Calculated properties

Formula & Case & Method & Remark & Nuclear quadrupole interaction constant C_Q(¹¹⁵In) [MHz] & Quadrupolar asymmetry \\
\hline
low-density amorphous structure of InGaZnO4 at 5.53 grams per cubic centimetre & In atom (bonded to 5 O; to 4 O without the defect; 2.98 Å from the defect) at interstitial H (charge -1; as a hydroxyl; nearest metals Ga at 2.6 Å, Ga at 2.7 Å, Zn at 2.8 Å, In at 2.9 Å and In at 3.0 Å) & r2SCAN & such values missed their lab check, which had only other elements; a learned potential made the glass; metals trap two of the electrons, and in HSE06 such forms are almost never as stable as charge +1; includes a lasting rearrangement of the glass & -174 & 0.55 \\